| Formula | Symmetry | System | Method | Remark | Result |
|---|---|---|---|---|---|
| Al(CH<sub>3</sub>)Cl on the Al-terminated (100) surface of RuAl | - | - | rev-vdW-DF2 | - | shortest bond from adsorbate Al to surface Ru 2.43 Å; shortest bond from adsorbate Al to surface Al 2.81 Å; shortest bond from adsorbate Cl to surface Al 2.45 Å; Al-C bond length within the adsorbate 1.97 Å; C-H bond length within the adsorbate 1.10 Å; Al-Cl bond length within the adsorbate 2.31 Å |
| free-standing HfO<sub>2</sub> slab (parent phase: polar orthorhombic Pca21, orientation: (011), cation layers: 6) | - | polar axis c, with 1 × (OH⁻ added on the positive face and H⁺ added on the negative face) per 37 Å² cell | r²SCAN+rVV10 | not checked against measurements | change from the bulk in the spacing between cation layers 1 and 2 (counted from the polarization's positive face) -22.4 %; change from the bulk in the spacing between cation layers 2 and 3 (counted from the polarization's positive face) 11.4 %; change from the bulk in the spacing between cation layers 3 and 4 (counted from the polarization's positive face) -3.9 %; change from the bulk in the spacing between cation layers 4 and 5 (counted from the polarization's positive face) 6.0 %; change from the bulk in the spacing between cation layers 5 and 6 (counted from the polarization's positive face) -10.4 % |
| amorphous SiOCN with 11 at.% H (Si<sub>40</sub>O<sub>40</sub>N<sub>18</sub>C<sub>10</sub>H<sub>14</sub> model) | - | reaction Si-C + H2O → Si-OH + H-C of one molecule with one Si-C bond, at one 1.88 Å bond picked as typical, with the attacked Si bonded to 2 O, 1 N and 1 C, and the leaving C to 2 H and 2 Si at angles of 106°, 106° and 129° to the bond | r²SCAN on r²SCAN+rVV10 geometries | barely checked against measurements; the glass is a bond-switching model; probably about 0.2 eV too low, to judge by coupled cluster on molecules | transition-state energy (relative to the free gas and the empty glass) 1.87 eV; activation barrier (from the molecule's lowest state beside the bond) 2.09 eV |
| gaseous [Mo(NH2)5]2 | - | - | ωB97M-V//PBE0-D3(BJ) | spin-contaminated; a ground state's spin is unsure | ground-state spin multiplicity 1 |
| amorphous Si3N4 with 4.3 NH2 and 4.3 NH per nm² | - | reaction [C2H3O2]* + Hf(NMe2)4 → NMe2* + [C2H3O2]Hf(NMe2)3 (Hf(NMe2)4 = tetrakis(dimethylamido)hafnium) at a full inhibitor layer of acetic acid (bound by AcOH + NH2* → C2H3O2* + NH3; 4.3 per nm²), less one molecule per cell,, 1.16 nm² cell | r²SCAN+rVV10 | not checked against measurements; its edge-sharing tetrahedra may be unusually reactive; one patch of a glass that a learned potential made; the slab has a lower form | reaction energy (from the separated reactants to the adsorbed products) -1.77 eV |
| rutile SnO<sub>2</sub> | P4<sub>2</sub>/mnm, no. 136 | substitutional C on the O site, in the growth that favours it most, with chemical potentials relative to the elements of 0 eV for C and -2.81 eV for O | r²SCAN with HSE06 band edges | an unsure finite-size correction; not checked against measurements | formation energy with Fermi level at valence band top (charge +6) -6.14 eV; formation energy with Fermi level at valence band top (charge +5) -4.72 eV; formation energy with Fermi level at valence band top (charge +4) -4.14 eV; formation energy with Fermi level in mid gap 1.56 eV |
| reactant complex of the gas-phase ligand exchange Ir(acac)(CO)2 + Al(CH3)3 → Ir(CH3)(CO)2 + Al(acac)(CH3)2 | - | singlet; acac: acetylacetonate | r²SCAN-D4//ωB97X-D3(BJ) | not checked against measurements | enthalpy at 298 K relative to the separated reactants -47.3 kJ/mol |
| interstitial H at the Σ3 (111)[1-10] symmetric tilt grain boundary in RhAl with the CsCl structure | - | most stable site, one solute atom per 0.61 nm² | r2SCAN meta-GGA | - | shortest H-Rh distance from the solute 1.73 Å; shortest H-Al distance from the solute 2.19 Å; Voronoi volume of the H solute 9.9 Å³ |